DFT results

With RPBE//rev-vdW-DF2, we obtain for the surface step Ru(C2H5)* + H* → Ru* + C2H6* on the Ru(10-15) surface an activation barrier from the separately adsorbed reactants of 1.05 eV.
With LAK on r²SCAN geometries, we obtain for an H on metal at an O vacancy holding one H (charge +1) in amorphous In-Ga-Zn-O (In:Ga:Zn = 1:4:1) (remark: such values missed their lab check, which had only other elements; a learned potential made the glass; some sites include a lasting rearrangement of the glass) a size of the quadrupole coupling C_Q of ²H (mean over 6 sites) of 0.076 MHz, a size of the quadrupole coupling C_Q of ²H (lowest of 6 sites) of 0.053 MHz, a size of the quadrupole coupling C_Q of ²H (highest of 6 sites) of 0.087 MHz and a scatter (1σ) of the size of the quadrupole coupling C_Q of ²H (over 6 sites) of 0.012 MHz.
Calculations on the gas-phase reaction Zn(acac)2 + HF → ZnF(acac) + Hacac (acac: acetylacetonato) with transition-state theory on PBE0-D3(BJ) (remark: not checked against measurements; the saddle lies below the separated products; the barrier from the reactants' complex may be much higher) yield a log10 of the rate per molecule in s⁻¹ under 100 Pa of the co-reactant (200 °C) of 2.7, a log10 of the rate per molecule in s⁻¹ under 100 Pa of the co-reactant (300 °C) of 2.8 and a log10 of the rate per molecule in s⁻¹ under 100 Pa of the co-reactant (400 °C) of 2.8.
Calculations on an O atom (bonded to 4 Ga; 3.16 Å from the defect) at an O vacancy holding one H (charge -1; as H on metal; the missing O was bonded to 3 Ga; nearest metals Ga at 1.7 Å, Ga at 1.9 Å, Ga at 2.3 Å, Ga at 3.4 Å and Ga at 3.6 Å) in am-Ga2O3 with r2SCAN (remark: such values missed their lab check; a learned potential made the glass; metals trap two of the electrons, and in HSE06 such forms are almost never as stable as charge +1) yield a quadrupole coupling C_Q of ¹⁷O of -2.62 MHz and a field-gradient asymmetry η of 0.82.
With rev-vdW-DF2//r²SCAN+rVV10, we obtain for the reaction CH3* → CH3(g) (desorption of a radical) at a surface As adatom on otherwise clean GaAs(111)B-2×2 (a neighbouring As bears nothing, 1.66 nm² cell) (remark: not checked against measurements) a desorption energy of 0.94 eV.
Calculations on the reaction Al(CH3)2* → Al(CH3)* + CH3* on Al/Ni-terminated NiAl(110) precovered with 6.4 CH per nm² (in-plane cell area 0.94 nm²) with r²SCAN+rVV10//rev-vdW-DF2 (remark: this method puts whole depositions too far uphill; the layer rearranges into a lower form than its reference; the layer has a lower arrangement that the search missed) yield a reaction energy (each species adsorbed separately) of 0.06 eV.
Calculations on an N atom (in C6H19GaN3; bonded to 2 C and Ga) of reacted Ga(NMe2)3 (turned into C6H19GaN3 (with H from the slab, on O)) on α-cristobalite SiO2(101) with 4.9 single silanols per nm² (coverage 0.61 per nm²) with HSE06 ΔSCF on r²SCAN+rVV10 geometries (remark: its lab check passed, but had no case like this; other products may be lower) yield a core-level N 1s binding energy (from the vacuum level of the adsorbate-free surface, calibrated to one measured line) of 403.56 eV.
With r2SCAN, we obtain for an In atom (bonded to 6 O; 3.95 Å from the defect) at an O vacancy holding one H (charge +1; as H on metal; the missing O was bonded to 2 Ga and 1 Zn; nearest metals Ga at 1.8 Å, Zn at 1.9 Å, Ga at 2.6 Å, Ga at 2.7 Å and Ga at 3.7 Å) in amorphous In-Ga-Zn-O (In:Ga:Zn = 2:1:1) (remark: such values missed their lab check, which had only other elements; a learned potential made the glass) a quadrupole coupling C_Q of ¹¹⁵In of -134 MHz and a field-gradient asymmetry η of 0.56.
Calculations on the gas-phase dissociative electron attachment e⁻ + Mo(O)MeCl → MoMeCl + O⁻ with r²SCAN-D4//ωB97X-D3(BJ) (remark: not checked against measurements) yield a thermochemical threshold energy at 0 K of 5.24 eV.
Calculations on a rutile TiO2 supercell (8 formula units) with 3 Si substituting for Ti (one quasi-random cell, stress-free, space group P-1, the ideal rutile cell's axes a ≤ b, single domain at 0 K and fixed strain) with PBEsol (remark: the same calculation in r2SCAN+rVV10 missed its lab check; functionals give different space groups; undoped rutile TiO2 comes out much too soft) yield a lowest principal static permittivity of 31.5, a middle principal static permittivity of 38.1 and a highest principal static permittivity of 58.4.
Calculations on Si–H bond cleavage by aqueous NH3 in Si(OSiH3)3-H (a cluster model of the native oxide on Si) (extra explicit waters: 3, etchant: 1 M, mechanism: associative) with ωB97M-V/C-PCM//B3LYP-D4 (remark: this method missed its lab check; the change with temperature is unreliable) yield a log10 of the Eyring rate per bond in s⁻¹ (80 °C, 1 mol/L of etchant) of -10.0.
With LAK on r²SCAN geometries, we obtain for an O atom (bonded to 2 In and 2 Ga; 3.77 Å from the defect) at an O vacancy holding one H (charge -1; as H on metal; the missing O was bonded to 2 In and 2 Ga; nearest metals Ga at 1.9 Å, Ga at 2.4 Å, In at 2.5 Å, In at 2.6 Å and In at 2.7 Å) in In-Ga-O in the amorphous phase (In:Ga at. ratio 1:2) (remark: such values missed their lab check; a learned potential made the glass; metals trap two of the electrons, and in HSE06 such forms are almost never as stable as charge +1) a quadrupole coupling C_Q of ¹⁷O of -1.79 MHz.
With HSE06-D3//r²SCAN+rVV10, we obtain for acetylacetone (enol) adsorbed on Ge(100)-(2×1), with one Cl on each dimer atom (0.78 intact molecules per nm²) (remark: not checked against measurements) an adsorption energy (negative if bound) of -0.40 eV.
Calculations on a free-standing (011) film of 5 cation layers cut from polar orthorhombic (Pmn21) HfO2 (indexed on a 3.4 × 5.1 × 3.8 Å cell, at +1.5% biaxial strain, bare) with r²SCAN on r²SCAN+rVV10 geometries (remark: not checked against measurements; includes the effect of the field from its faces' net charge) yield an excess energy per surface area (mean of both faces, relative to the equally strained crystal) of 1.361 J/m² and an energy relative to the bulk monoclinic (P21/c) phase without strain of 515.6 meV per cation.
With PBEsol, we obtain for wurtzite ZnO doped with Y (8.33% of cation sites), charge-compensated by cation vacancies (4.17% of cation sites) (0 GPa, Zn42Y4O48 quasirandom supercell, single configuration, one polar domain) (remark: the same calculation in r2SCAN+rVV10 missed its lab check; uncertain, as one strain is very soft) a piezoelectric constant d31 of -7.7 pm/V and a piezoelectric constant d15 of -18.1 pm/V.
Calculations on the electron-attachment-induced fragmentation of vapor-phase BHFCl into BHF⁻ and neutral Cl with CCSD(T)//ωB97X-D3(BJ) (remark: not checked against measurements) yield a thermochemical threshold energy at 0 K of 4.95 eV.
Calculations on the dissociation of gaseous La(OH) into La and OH with CCSD(T)//ωB97X-D3(BJ) (remark: not checked against measurements; spin-contaminated; an atom's spin-orbit lowering may be too small) yield a bond dissociation energy at 0 K of 5.44 eV.
Calculations on an N atom (bonded to 2 C; accepting an H bond from N) of gaseous N,N'-dimethyl-2,4-pentanediimine (enamine) (Hnacnac) (free gas-phase molecule) with HSE06 ΔSCF on r²SCAN+rVV10 geometries yield a core-level N 1s binding energy (from the vacuum level, calibrated to one measured line) of 402.78 eV and a core-level N 1s binding-energy shift (relative to N bonded to 3 H in gaseous NH3) of -2.74 eV.
Calculations on the reaction CH2NH* → CH2* + NH* on Al/Sc-terminated Al3Sc(111) with RPBE//rev-vdW-DF2 (remark: not checked against measurements) yield a reaction energy (each species adsorbed separately) of -1.01 eV.
Calculations on V_N near the Si3N4/Al0.25Ga0.75N interface on the polar faces of Al0.25Ga0.75N (1.2 Å into the amorphous Si3N4 from interface 1, the metal face, (0001), of Al0.25Ga0.75N against Si3N4, at a site bonded to 1 Ga + 2 Si) with HSE06 (remark: one site in one model) yield a net spin moment (charge state 0) of 1 μB, a shortest distance across the vacancy, Si-Ga (charge state 0) of 2.56 Å and a largest Hirshfeld spin of one atom, on Si (charge state 0) of 0.29 μB.
Calculations on the gas-phase reaction Ru(CO)4(OH2) → Ru(CO)3(OH2) + CO with PBE0-D3(BJ) (remark: this method missed its lab check) yield a bond dissociation enthalpy at 298 K of 112.5 kJ/mol and a reaction entropy at 298 K and 1 bar of 148 J/(mol K).
Calculations on the reaction Si-N + NH3 → Si-NH2 + H-N of one molecule with one Si-N bond in Si2N2O in non-crystalline form (single representative site, initially r(Si–N) = 1.75 Å, 4 N on the attacked Si, 3 Si on the leaving N, angles to the bond 90°/151°, transition state) with r²SCAN+rVV10 (remark: a learned potential made the glass; other bonds change too; the highest of 2 saddles; leaves out any barrier to the bond's final parting) yield an imaginary wavenumber with the rest of the glass held still of 649 cm-1, a distance from the attacked Si to the leaving N of 1.82 Å, a distance from the attacked Si to the molecule's N of 2.99 Å, a distance from the molecule's N to the transferred H of 1.75 Å and a distance from the leaving N to the transferred H of 1.16 Å.
Calculations on a germanium dopant on a titanium site (Ge(Ti)) in rock-salt CTi with PBEsol (remark: not checked against measurements) yield a change in formation energy at a hydrostatic volume change of -1.5% of 20 meV, a change in formation energy at a hydrostatic volume change of +1.5% of -21 meV, a change in formation energy at -2% biaxial strain in the (001) plane of 10 meV, a change in formation energy at +2% biaxial strain in the (001) plane of -88 meV, a change in formation energy at -1% strain under uniaxial stress along [100] of 2 meV and a change in formation energy at +1% strain under uniaxial stress along [100] of -14 meV.
With r2SCAN, we obtain for an O atom (bonded to 4 Zn; 3.58 Å from the defect) at interstitial H (charge -1; as H on metal; nearest metals Zn at 1.7 Å, Zn at 1.7 Å, In at 2.6 Å, Zn at 2.8 Å and Zn at 3.0 Å) in amorphous In-Zn oxide (In:Zn = 1:3) (remark: such values missed their lab check; a learned potential made the glass; usually not the lowest form at this charge; includes a lasting rearrangement of the glass) a quadrupole coupling C_Q of ¹⁷O of 2.16 MHz and a field-gradient asymmetry η of 0.69.
Calculations on the first transition state in the aqueous cleavage of the Ga-O bond of [Ga(OH)3-OSi(OH)3]⁻ (a cluster model of a silicate of Ga) by HCl (3 further explicit waters, etchant at 1 mol/L, its parts already together, a path on which the metal first binds the new group; at this point: Ga-Cl forms) with ωB97M-V/SMD//B3LYP-D4 (remark: the vibrations don't confirm a saddle) yield a Ga-O Wiberg bond order (bond to the leaving group) of 0.61, an intrinsic atomic orbital charge on the central Ga of 1.35 e, an intrinsic atomic orbital charge on the leaving O of -1.03 e and a Ga-Cl Wiberg bond order (forming bond) of 0.08.
With rev-vdW-DF2, we obtain for gaseous Al(C7H9N)Cl3 (C7H9N has SMILES Cc1cncc(C)c1) (from the crystal with space group P-1, 2 formula units per primitive cell, hypothetical packing copied from the Ga analogue) a dipole moment of 10.18 D, a mean Al-Cl bond length of 2.129 Å and a mean Al-N bond length of 1.982 Å.
With ωB97M-V//r²SCAN+rVV10, we obtain for the reaction SiH4(g) + Cl* → H* + SiH3Cl(g) (exchange with a surface group; the two bonds swap partners) at a surface Si atom on Si(001)-(2×1)-Cl surface with the in-plane lattice strained −1.5% from its unstrained value (A = 2.29 nm² per surface cell) (remark: not checked against measurements; includes a rearrangement after desorption) an overall barrier (largest rise from any state to a later one, desorption included) of 1.71 eV.
Calculations on P21/c monoclinic Hf0.5Zr0.5O2 with 6.25% La and 6.25% Sc cation-site substitution and 3.12% compensating O-site vacancies (unstressed, disorder represented by a single Hf14Zr14La2Sc2O62 quasirandom cell) with PBEsol (remark: not checked against measurements) yield a shortest edge of the pseudocubic cell of 5.155 Å, a middle edge of the pseudocubic cell of 5.205 Å and a longest edge of the pseudocubic cell of 5.290 Å.
With scalar-relativistic LDA, we obtain for the As–Pb pair (neutral atoms, isolated) (state: lowest found, energy reference: free atoms) (remark: not checked against measurements) an interaction energy (0.35 Å apart) of 9290.4 eV, an interaction energy (0.4 Å apart) of 6416.2 eV, an interaction energy (0.45 Å apart) of 4533.0 eV, an interaction energy (0.5 Å apart) of 3230.7 eV, an interaction energy (0.6 Å apart) of 1721.3 eV and an interaction energy (0.7 Å apart) of 991.4 eV.
With rev-vdW-DF2//r²SCAN+rVV10, we obtain for the etch step CF4(g) → CF3 (on 1 Ga and 1 N) + F (on 1 Ga) (CF4 breaking its C-F bond) on bare (10-10)-oriented GaN substrate (simulation cell of 0.99 nm²) (remark: not checked against measurements) an activation barrier (from the adsorbed state) of 1.54 eV, a transition-state energy (relative to the separated reactants) of 1.34 eV, a reverse barrier of 3.92 eV and an overall barrier (largest rise from any state to a later one) of 1.54 eV.
With PBEsol, we obtain for TiO2 in the rutile structure ((111) film clamped to the lattice of MoO2, space group C2/c, the ideal rutile cell's axes a ≤ b, single domain at 0 K and fixed strain) (remark: the same calculation in r2SCAN+rVV10 missed its lab check; undoped rutile TiO2 comes out much too soft) a lowest principal static permittivity of 52.0, a middle principal static permittivity of 105 and a highest principal static permittivity of 178.
With optB88-vdW//rev-vdW-DF2, we obtain for the reaction Rh(C2H4)2(acac)* + H* → Rh(C2H4)2* + Hacac* on Rh(211) (Hacac: acetylacetone (enol), acac: acetylacetonate) (remark: this method puts whole depositions too far uphill; a pose with a barely broken bond is lower) a reaction energy (each species adsorbed separately) of -1.06 eV.